Computed values

rutile tin dioxide in P4_2/mnm, Mn substitutional on Sn (Mn_{Sn}), charge +1, spin 2, about C2v symmetry, nucleus: Sn with 6 O at 2.05 to 2.11 Å, 3.59 Å from the atom with the most spin, mean of 2 alike by r²SCAN on HSE06 geometries (remark: the isotropic part lacks core polarization) => ¹¹⁹Sn isotropic hyperfine parameter -13.2 MHz, axial component b of the tin-119 hyperfine tensor (A∥ = A_iso + 2b) -1.05 MHz